Simulation summary

When a two-layer MoSSe stack with atomic planes S, Mo, Se, Se, Mo, S from bottom to top, in AbA AbA stacking (biaxially strained by -2%, stacking written from the bottom layer up, anion sites capitalized) is calculated with LDA (remark: not checked against measurements), the energy relative to AbA BcB stacking is 58.45 meV per unit cell and the interlayer spacing between the facing atomic planes is 3.826 Å.

When a bilayer of WSSe (Se-W-S from the bottom) on WSSe (S-W-Se from the bottom) in AbA AbA stacking (at -2% biaxial strain, sites lettered from the bottom, anions in capitals) is calculated with HSE06-D3(BJ) on r2SCAN+rVV10 geometries (remark: not checked against measurements; sensitive to the layer spacing, which this method didn't relax), the energy relative to AbA BcB stacking is 120.28 meV per unit cell.